* Si(100)-(2×1):H with one H per dimer atom, reaction Ru(chd)(CO)3 → Ru(chd)(CO)2* + CO (Ru(chd)(CO)3 = tricarbonyl(1,3-cyclohexadiene)ruthenium), cell footprint 1.18 nm²: r2SCAN+rVV10 d$_{TS}$(Ru–C) of the bond cleaved in the reaction 2.60 Å, lower bound for the imaginary normal-mode frequency of the first-order saddle point 101 cm-1, ZPE correction to the transition-state energy, relative to the separated reactants -0.05 eV
* clean tungsten (110) surface, reaction Ru(chd)(CO)3 → Ru(chd)(CO)2* + CO* (Ru(chd)(CO)3 = tricarbonyl(1,3-cyclohexadiene)ruthenium), cell footprint 1.13 nm²: r2SCAN+rVV10 d$_{TS}$(Ru–C) of the bond cleaved in the reaction 2.92 Å, lower bound for the imaginary normal-mode frequency of the first-order saddle point 28 cm-1, ZPE correction to the transition-state energy, relative to the separated reactants -0.10 eV
* bare Ru(0001), reaction Ru(C6H6)(chd) → Ru(chd)* + C6H6* (Ru(C6H6)(chd) = (benzene)(1,3-cyclohexadiene)ruthenium), 1.01 nm² cell: r2SCAN+rVV10 (remark: crowded by its periodic images; the saddle covers only part of the step) Ru-C interatomic distance at the TS geometry (min. of 6 bonds broken in the reaction) 3.04 Å, longest ruthenium–carbon distance in the transition state among the 6 such bonds broken in the reaction 5.39 Å, lower bound for the imaginary normal-mode frequency of the first-order saddle point 102 cm-1
* bare C54-TiSi2(001), reaction RuCpEt(CO)2 → Ru(C5H5)Et(CO)* + CO* (RuCpEt(CO)2 = dicarbonyl(cyclopentadienyl)(ethyl)ruthenium), 1.57 nm² cell: r2SCAN+rVV10 (remark: other bonds change too; the slab has a lower form) d$_{TS}$(Ru–C) of the bond cleaved in the reaction 2.82 Å, lower bound for the imaginary normal-mode frequency of the first-order saddle point 107 cm-1
* pristine Rh(111) surface, reaction RuCp2 → Ru(C5H5)* + C5H5* (dissociative adsorption), cell cross-section 0.99 nm² parallel to the surface: r2SCAN+rVV10 (remark: crowded by its periodic images; r2SCAN+rVV10's magnetism here may be an artefact; the saddle covers only a later part of the step; the saddle may be that of another motion) length of the shortest of 5 scissile Ru–C bonds in the TS geometry 2.95 Å, TS bond length r(Ru–C), longest of 5 bonds broken in the reaction 4.84 Å, lower bound on the size of the imaginary frequency along the reaction coordinate at the TS 73 cm-1